Crystal  Space group  Theory  Absorptive part of the interband relative permittivity at 3 eV  Absorptive part of the interband relative permittivity at 5 eV
ScCu2Ga  P63/mmc  DFT-r2SCAN  13  8.0